Simulation summary

Within r2SCAN+rVV10, Ta₄W₃Sn (310) in Im3̄m, No. 229 is found to have a surface energy of 3.25 J/m2.